First-principles data

amorphous In-Ga-Zn oxide (In:Ga:Zn = 1:2:1), O atom (bonded to 1 In and 2 Ga; 3.34 Å from the defect) at an O vacancy (charge +2; the missing O was bonded to 1 In, 1 Ga and 1 Zn; nearest metals Zn at 2.5 Å, In at 2.8 Å, Ga at 2.9 Å, Ga at 3.2 Å and Zn at 3.3 Å) by HSE06 on r2SCAN geometries (remark: such values missed their lab check; a learned potential made the glass) → C_Q (e²qQ/h) of ¹⁷O 5.56 MHz
hydrogen interstitial defect in a-In-Si-O, In/Si = 14/1, N = 152 atoms, sample 1, EF − E_CBM = 0, with respect to ½H2 by HSE06 (remark: a learned potential made the glass; the activation energy is too high, to judge by measurements on In-Ga-Zn oxides) → formation plus migration energy for long-range diffusion, from the lowest-energy site, charge state +1 -0.16 eV
β-Si3N4(0001) with 6.0 NH2/nm² and 6.0 NH/nm², band of the antisymmetric N-H stretch of weakly hydrogen-bonded NH2 bonded to Hf and Si (the lower in wavenumber of 2 such; one mode per cell) at the reacting site after the step N-H* + N-Hf(NH2)3* → (N)2Hf(NH2)2* + NH3 (earlier: HfCl4 binds at N-H and loses Cl as HCl, then NH3 replaces the grafted group's Cl with NH2, releasing HCl (three times)), 1.5 nm² surface cell by rev-vdW-DF2 (remark: such values missed their lab check in r2SCAN+rVV10; the product may have lower forms) → harmonic normal-mode frequency 3386 cm-1
the sublimation Ag3(C5HF6N2)3(s) → Ag3(C5HF6N2)3(g) (C5HF6N2 has SMILES FC(F)(F)c1cc(C(F)(F)F)[n-]n1), molecular crystal, space group P-1, 2 formula units per primitive cell, an ordered model of a disordered crystal by r2SCAN+rVV10//rev-vdW-DF2 (remark: the same calculation in rev-vdW-DF2 missed its lab check on differences between like compounds) → electronic energy change on sublimation (no vibrational terms) 220.0 kJ mol⁻¹, latent heat of sublimation at 298 K 214.9 kJ mol⁻¹
gaseous WO(NMe2), name: (dimethylamido)oxotungsten by binary-encounter-Bethe (BEB) theory on G0W0 levels//ωB97X-D3(BJ) (remark: not checked against measurements) → total electron-impact ionization cross section at 8 eV 0.0398 Å², total electron-impact ionization cross section at 10 eV 0.650 Å², total electron-impact ionization cross section at 12 eV 1.54 Å², total electron-impact ionization cross section at 15 eV 3.36 Å², total electron-impact ionization cross section at 20 eV 6.71 Å², total electron-impact ionization cross section at 30 eV 11.3 Å²
non-crystalline In-Zn oxide of metal composition In:Zn = 2:1, Zn atom (bonded to 4 O; 3.65 Å from the defect) at an O vacancy holding one H (charge +1; as H on metal; the missing O was bonded to 3 In; nearest metals In at 1.7 Å, In at 2.0 Å, In at 3.3 Å, Zn at 3.5 Å and In at 3.6 Å) by HSE06 on r2SCAN geometries (remark: such values missed their lab check; a learned potential made the glass; includes a lasting rearrangement of the glass) → ⁶⁷Zn NQCC (C_Q) 22.0 MHz
TiB2 (P6/mmm), interstitial Pt by optB86b-vdW on r2SCAN geometries (remark: not checked against measurements; may not be converged with the cell's size; it pushes an atom of B off its site) → E_sol(Pt) vs. bulk Pt 9.58 eV
reaction Mo((CH3)3CN)2Cl2* → Mo((CH3)3CN)2Cl* + Cl* on Mo(110) precovered with 5.7 CH3 per nm², supercell area of 1.75 nm² by harmonic transition-state theory on rev-vdW-DF2 (remark: this method missed its lab check on clean surfaces' barriers; the saddle has no imaginary mode on a rigid slab; may be too fast, as any rise to the separated fragments isn't counted) → log₁₀ of the reaction probability per gas-surface collision at 300 °C, without blocking by the layer 0.0